Formula, Symmetry, System, Functional, Result
ZnSn2PbTe4, #99, under 6 GPa, optB88-vdW, density of states within about 0.2 eV of the Fermi energy 0.204 states/eV per atom
NiCoAu5Fe3, #6, -, DFT-r2SCAN, density of states within about 0.2 eV of the Fermi energy 0.617 states/eV per atom; spin polarization near E_F -60.63 %; maximum atom-resolved spin moment 3.185 Bohr magnetons
WTiS2Se2, P3m1, on the lattice of WZrS2Se2, rev-vdW-DF2, density of states within about 0.2 eV of the Fermi energy 0.401 states/eV per atom
OsLaRa2O6, #225, +1% equibiaxial strain in (001), DFT-PBEsol, magnetic moment per atom 0.3 μB/atom
HfTiSe4, C2, -, rVV10, average volume per atom 24 Å³/atom
Au6Sn2Bi3Sb, Amm2, -1.6% uniaxial strain along [001], PET-MAD-S 1.6 (machine-learned potential), average volume per atom 24 Å³/atom
CdAuY2, #225, -, BLYP, average volume per atom 25 Å³/atom
Cu6AgNi, #25, +2% equibiaxial strain in (010), DFT-PBEsol, calculated band gap 0.0 eV